Formula, Space group, Case, Theory, Remark, Result
B3AsSb2, "I-4m2, #119", -, DFT-PBE, without LO-TO splitting, highest-frequency Γ mode without LO–TO splitting 639 1/cm
Ga5AlP6, Cm, -, GFN1-xTB (tight binding), -, volume per atom 22.3 Å³/atom
Hg2O (mercury(I) oxide), "Pn-3m, #224", -, DFT (LDA), doubtful, electronic density of states near the Fermi level (within about 0.2 eV) 0.229 states/eV per atom
bcc niobium, -, -, DFT-r2SCAN, -, electronic density of states near the Fermi level (within about 0.2 eV) 1.448 states/eV per atom; average band velocity magnitude at EF 5.868 10⁵ m/s
AlInSc2O6, "R3, #146", "+2% biaxial strain parallel to (0001), zero out-of-plane strain", mBJ, doubtful, conduction-band effective mass 3.05 m_e
Ru3VZr2Si3, "Amm2, #38", biaxially strained by -1.2% in the (001) plane, DFT-PBE, -, electronic density of states near the Fermi level (within about 0.2 eV) 0.639 states/eV per atom; spin polarisation near the Fermi level 12.13 %; maximum site-projected spin moment 0.793 Bohr magnetons; E(ε) − E(0) 4.831 meV atom⁻¹; direction-averaged in-plane stress σip (positive for tension) -4.303 GPa
HfLa2N2O2, "P-6m2, #187", -, MACE-MPA-0 (machine-learned potential), -, formation enthalpy -2.34 eV atom⁻¹
MoRe2O9, "P4/mmm, #123", uniaxial [110] strain of -3%, DFT-PBE, -, lattice parameter a 3.781 Å; cell length c 11.42 Å; ρ_calc 6.235 g/cm3; mean NN distance 1.886 Å; smallest first-neighbour distance of rhenium 1.871 Å; d_max from Re to its first coordination shell 1.905 Å